Calculated properties

r²SCAN+U predicts that Cr1 Cu1 O4 Pt1 (space group P4<sub>1</sub>22) has a computed minimum direct band gap of 0.97 eV.

HSE predicts that Lu3 O6 Y1 (space group Ia-3) has a computed minimum direct band gap of 5.53 eV.

GGA-PBEsol predicts that Ba12 Hf6 O36 Ti1 Zr5 (space group Pmmm) has a computed minimum direct band gap of 2.73 eV and a computed band gap in the presence of spin-orbit coupling of 2.72 eV.

r²SCANh predicts that Ca1 Cr2 O7 (space group P2<sub>1</sub>) has a computed minimum direct band gap of 3.99 eV, a ρ of 2.24 g cm⁻³ and an energy relative to competing phases of 69 meV per atom.

HSE gives PHF4 (space group P212121) a computed minimum direct band gap of 9.81 eV.

HSE predicts that Bi1 Cu1 O1 Se1 (space group P4/nmm) has a computed minimum direct band gap of 1.33 eV.

HSE gives As1 In1 S1 (space group Pnma) a computed minimum direct band gap of 1.63 eV.

HSE predicts that S (space group R-3) has a computed minimum direct band gap of 3.02 eV.

HSE gives CuPd2O3 (space group Cccm) a computed minimum direct band gap of 2.29 eV and a computed band gap in the presence of spin-orbit coupling of 2.22 eV.

HSE predicts that Dy6 O12 Re1 (space group R-3) (remark: 4f levels left out) has a computed minimum direct band gap of 1.72 eV.

HSE06+D3 gives B1 Te1 (space group P6<sub>3</sub>/mmc) a computed minimum direct band gap of 3.02 eV, a ρ of 5.89 g cm⁻³ and an energy relative to competing phases of 157 meV per atom.

HSE predicts that BeP2N4 (space group I-42d) has a computed minimum direct band gap of 5.26 eV.

HSE gives goethite (FeO(OH)) (space group Pnma) a computed minimum direct band gap of 3.34 eV.

HSE predicts that Ga3 O12 Rh5 (space group R3) has a computed minimum direct band gap of 3.00 eV.

HSE predicts that Si1 Te4 V2 (space group P-1) has a computed minimum direct band gap of 1.37 eV.

r²SCANh predicts that ZnBeSi2N4 (space group I-4) has a computed minimum direct band gap of 4.97 eV, a ρ of 4.20 g cm⁻³ and an energy relative to competing phases of 54 meV per atom.